Task: estimate the LAK on r2SCAN geometries result for an O atom (bonded to 2 Ga and 1 Zn; 3.67 Å from the defect) at an O vacancy holding one H (charge -1; as H on metal; the missing O was bonded to 2 Ga and 2 Zn; nearest metals Zn at 2.0 Å, Ga at 2.0 Å, Zn at 2.0 Å, Ga at 2.4 Å and Zn at 3.3 Å) in amorphous InGaZnO4 (remark: such values missed their lab check; a learned potential made the glass; metals trap two of the electrons, and in HSE06 such forms are almost never as stable as charge +1).
Answer: oxygen-17 quadrupolar coupling C_Q 4.39 MHz